Calculated properties

Calculations on Ba2V2Te2O11 (P2_1/m) with hybrid DFT (HSE06) yield a calculated bandgap energy of 4.7 eV.